Computed values

At the r2SCAN level, an O atom (bonded to 3 In; to 4 In without the defect; 3.20 Å from the defect) at an O vacancy (charge +2; the missing O was bonded to 2 In and 1 Ga; nearest metals In at 2.0 Å, In at 2.2 Å, Ga at 2.3 Å, In at 3.6 Å and Zn at 3.8 Å) in In-Ga-Zn oxide (amorphous, 10:1:1 metal atomic ratio) (remark: such values missed their lab check; a learned potential made the glass; includes a lasting rearrangement of the glass) shows a quadrupole coupling C_Q of ¹⁷O of 4.63 MHz and a field-gradient asymmetry η of 0.59.
According to transition-state theory on ωB97M-V//r²SCAN+rVV10, the reaction O-H* + HBpin → O-B(pin)* + H2 (HBpin = pinacolborane) on methylated amorphous SiO2 (a model of SiOCH), with 2.8 Si-CH3 and 1.4 OH per nm² (1.45 nm² cell, gas at 10 Pa) (remark: not checked against measurements; one patch of a glass that a learned potential made; the slab may have a lower form) has a Arrhenius activation energy of desorption of the gaseous product (250 °C) of 0.00 eV and a log10 of the rate constant of desorption of the gaseous product in s⁻¹ (250 °C) of 11.8.
At the r²SCAN+rVV10 level, a rearranged form of bare β-Ga2O3(010), after adsorbing 7.3 HF per nm² (1.37 nm² cell) (remark: a rebuilt layer, which a real surface needn't reach) shows a highest occupied level of the slab's upper half (relative to vacuum) of -8.70 eV and a lowest unoccupied level of the slab's upper half (relative to vacuum) of -4.31 eV.
According to PBEsol on r²SCAN+rVV10 geometries, a free-standing (100) film of 6 cation layers cut from antipolar orthorhombic (Pbca) ZrO2 (indexed on a 10.1 × 5.3 × 5.1 Å cell, with 2 × (O added as a peroxide) on each face per 27 Å² cell) (remark: not checked against measurements) has a surface energy (mean of both faces, relative to the crystal and free O2 at 0 K) of 1.8 J/m2, an energy relative to the bulk monoclinic (P21/c) phase and free O2 at 0 K of 537.5 meV per cation, an energy of the crystal that it was cut from relative to the bulk monoclinic (P21/c) phase of 41.0 meV per cation, an energy change from the bare film (per O added as a peroxide, taking up O2, negative if favorable) of 0.048 eV and a magnitude of the difference between its faces' vacuum levels of 0.00 eV.